Calculated properties

cubic TiS2 (Fd-3m) | r2SCAN (remark: without LO-TO splitting) | top zone-centre optical mode 382 cm⁻¹
Ru3Zn2Si (Cmmm), cell parameters taken from Ru3Al2Si | r2SCAN (remark: without LO-TO splitting) | top zone-centre optical mode 389 cm⁻¹
Ta4CN (C2/m) | SevenNet-0 (machine-learned potential) (remark: without LO-TO splitting) | top zone-centre optical mode 607 cm⁻¹
GaAl2P2As (P3m1), pressurized to 2 GPa | r2SCAN (remark: without LO-TO splitting) | top zone-centre optical mode 453 cm⁻¹
ScPdAs (F-43m) | r2SCAN (remark: without LO-TO splitting) | top zone-centre optical mode 230 cm⁻¹
SrGeNb2O8 (C2/m) | N12 (remark: without LO-TO splitting) | top zone-centre optical mode 925 cm⁻¹
As2SiO5 (Cmc21) | r2SCAN (remark: without LO-TO splitting) | top zone-centre optical mode 1128 cm⁻¹
Mn2FeGa (F-43m), biaxially strained by -3% in the (001) plane | PBEsol (remark: doubtful; without LO-TO splitting) | top zone-centre optical mode 297 cm⁻¹
RhPdZnAl (P4mm), pressurized to 3 GPa | PBEsol (remark: without LO-TO splitting) | top zone-centre optical mode 340 cm⁻¹
SrCa3Ag6In2 (R3m) | r2SCAN (remark: without LO-TO splitting) | top zone-centre optical mode 173 cm⁻¹
Zr4PdZn (P4/mmm) | r2SCAN (remark: without LO-TO splitting) | top zone-centre optical mode 222 cm⁻¹
W2MoS6 (Cm), +2.4% biaxial strain in the (001) plane | r²SCAN+D3(BJ) (remark: without LO-TO splitting) | top zone-centre optical mode 450 cm⁻¹